Within DFT (PBEsol), BaSrTiHfO6 [I-4, tetragonal] is found to have a unit cell dimension a of 5.681 Å, a cell parameter along the c axis of 8.071 Å, a mass per unit volume of 6.979 g/cm^3, a mean nearest-neighbour (NN) spacing of 2.130 Å and a shortest interatomic distance of 1.967 Å.
Al_Si (site 2 of 2) in Fe2P-type palladium silicide (x_Al = 16.7%) was studied in DFT (PBEsol), where its unit cell dimension a equals 6.496 Å, its cell parameter along the c axis equals 3.446 Å, its average of the 9 shortest interatomic distances from the doping site equals 2.510 Å and its relative variation of the volume per atom equals 0.765 %.
Within DFT (PBEsol), GeSi3 [Cm] is found to have a unit cell dimension a of 20.18 Å, a lattice constant b of 3.891 Å, a cell parameter along the c axis of 6.728 Å and an angle between the a and c axes of the conventional cell of 109.4 degrees.
NbWSe2Te2 [P3m1, trigonal] was studied in PBE+D3(BJ), where its unit cell dimension a equals 3.434 Å and its cell parameter along the c axis equals 26.32 Å.